Calculated properties

Within LDA, the (1 0 0) surface plane of GePtS [#29] (11.7 Å film) (remark: doubtful: it includes the strain energy of another functional's geometry) is found to have a γ_surf of 1.42 J/m2.
Within PBEsol+DMFT, Sn at the Ge position in cobalt aluminum germanide (CoAlGe) [#129] (1 in 8) is found to have a largest long-lived d-shell local moment in the paramagnetic state of 0.273 μB and a highest instantaneous on-site magnetic moment of the d electrons of 1.354 μB.
Within SG4, a neutral Li interstitial defect in Pb8S3SeTe4 [#166] (32-atom cell, from the pure elements) (remark: doubtful: it includes the strain energy of another functional's geometry) is found to have a formation energy E_f of -0.62 eV.
Within vdW-DF-C09, Ca4Pt2Pd [R-3m] is found to have an electronic density of states near the Fermi level (within about 0.4 eV) of 0.314 states/eV per atom.
The (11-20) surface plane of AsC2SbTa4 [#187] (5.0 Å film) was studied in r²SCAN+SOC, where its electronic density of states near the Fermi level (within about 0.2 eV) equals 0.529 states/eV per atom.
Within r²SCAN+SOC, a neutral B interstitial defect in Rh-Ga compound Rh2Ga5 [#2] (28-atom cell) is found to have an electronic density of states near the Fermi level (within about 0.4 eV) of 0.249 states/eV per atom.
Within SevenNet-0 (machine-learned potential), a neutral Y-site vacancy in La-Y-Au-Zn compound LaYAuZn [#99] (32-atom cell, from the pure elements) is found to have a formation energy E_f of 1.07 eV.
Within GGA-PBEsol, Cu2ZnGeSe4 (CZGeSe) [#5] is found to have a unit-cell parameter a of 7.880 Å, a b of 11.06 Å, a c-axis length of 5.573 Å, a D_calc of 5.618 g/cm^3, a mean nearest-neighbour (NN) spacing of 2.389 Å and an avg. distance from Ge to its 4 NNs of 2.422 Å. In the lab, Cu2ZnGeSe4 (tetragonal stannite, I-42m) shows a density of 5.54 g/cm³ (calculated from X-ray cell).
A neutral Ti vacancy (14-fold site) in Ti2Al [P63/mmc] (36-atom cell, Al-rich) was studied in r²SCAN, where its formation energy E_f equals 1.77 eV.
A neutral B interstitial defect in Pd-In compound Pd5In [#155] (24-atom cell, Pd-rich) was studied in MS-PBEl (remark: doubtful: it includes the strain energy of another functional's geometry), where its formation energy E_f equals -0.23 eV.
Within HSE, Y at the Ca position in Ca-Pd-Ag compound Ca2Pd3Ag [#166] (25% Y) is found to have an electronic density of states near the Fermi level (within about 0.4 eV) of 0.305 states/eV per atom.
The (10-10) surface plane of strontium platinum copper silicide (SrPt2CuSi2) [#164] (10.8 Å film) was studied in r²SCAN, where its γ_surf equals 1.60 J/m2.
Within HSE, Pd at the Y position in C3N6Y2 [#2] (1 in 6) (remark: doubtful: a hybrid seldom loses a moment, so this one has probably kept a false state from its start) is found to have a calculated maximum gap around the Fermi energy of 1.623 eV, a calculated HOMO-LUMO gap of 0.000 eV, a total spin moment per cell of 0.000 μB and a largest local spin magnetic moment μ_spin of 0.000 μB.
C at the Se position in rock salt scandium monoselenide [#225] (1 in 16) was studied in r²SCAN, where its ΔE_sub equals 1.11 eV.
Within MACE-MPA-0 (machine-learned potential), LaCuAl3 [Fmm2] is found to have a C44 of 65.43 GPa, a ν (Hill average) of 0.234, an isotropic aggregate V_P of 5.567 km/s, a transverse sound velocity v_t of the polycrystalline aggregate of 3.279 km/s and a θ_D^el of 400.0 K.
Within HSE, P at the Se position in silver aluminum tin selenide (AgAlSnSe4) [#82] (1 in 20) is found to have a unit-cell parameter a of 6.006 Å, a c-axis length of 10.74 Å, an avg. dopant–NN distance (3 neighbors) of 2.438 Å and a relative change in mean atomic volume of -0.145 %.
Within MACE-MPA-0 (machine-learned potential), barium strontium telluride (BaSr2Te3) [#15] is found to have a bulk modulus of 32 GPa.
Within SCAN+rVV10, the (100) surface of SrHg2In2 [I4/mmm] (6.9 Å film) is found to have an E_vac − E_F of 3.81 eV.
Within r²SCAN+SOC, In at the Zn position in Ba-Mg-Zn compound Ba4Mg3Zn [#123] (1 in 4) is found to have an electronic density of states near the Fermi level (within about 0.4 eV) of 0.885 states/eV per atom.
LiSSb [#11] was studied in GGA-PBEsol, where its calculated bandgap equals 0.00 eV.
Within HSE, Fe at the Rh position in full-Heusler Ga2LiRh (1 in 8) (remark: doubtful) is found to have a total spin moment per cell of 2.393 μB.
Within LDA, Cr2InCl6 [P-31m] is found to have an electronic density of states near the Fermi level (within about 0.2 eV) of 0.723 states/eV per atom, a degree of spin polarisation around E_F of 100 % and a largest local spin magnetic moment μ_spin of 3.241 μB.
Au substituting for Ag (site 5 of 5) in Co4Ag5Cu3 [P3m1] (5% Au) was studied in r²SCAN, where its electronic density of states near the Fermi level (within about 0.4 eV) equals 0.557 states/eV per atom, its degree of spin polarisation around E_F equals -49.70 %, its total spin moment per cell equals 31.3 μB and its largest local spin magnetic moment μ_spin equals 2.108 μB.
Within r²SCAN+rVV10, the (1 0 0) surface plane of Fe-Pt-Ga compound FePt3Ga [#15] (6.5 Å film) is found to have an E_vac − E_F of 5.03 eV.
Within HSE, the (110) surface of Ti2MoFe [P4/mmm] (4.3 Å film) is found to have an E_vac − E_F of 4.18 eV.
A neutral La-on-Ca antisite defect in calcium lanthanum tantalum oxide (Ca2LaTaO6) [#148] (30-atom cell, from the pure elements) was studied in HSE, where its formation energy E_f equals 0.54 eV.
Within DD-RSH-CAM, 2H-carborundum is found to have a calculated maximum gap around the Fermi energy of 3.419 eV and a calculated HOMO-LUMO gap of 3.419 eV. Measurements on it find a band gap of 3.3 eV (2H).
Within r²SCAN+rVV10, Si substituting for C in Y2CI2 [R-3m] (1 in 7) is found to have a ΔE_sub of -0.06 eV.
The (1 0 0) surface plane of Mg-Pt-Pd compound MgPt5Pd2 [#139] (7.8 Å film) was studied in GGA-PBEsol, where its γ_surf equals 2.13 J/m2.
AgAuBInSe4 [#82] was studied in LDA, where its electronic density of states near the Fermi level (within about 0.4 eV) equals 0.176 states/eV per atom.
Within GGA-PBEsol, FFr2H3Ni [#42] is found to have a volume per atom of 22.9 Å3/atom.
Within GGA-PBEsol, Pt6PbAl [P4/mmm] is found to have a volume per atom of 15.7 Å3/atom.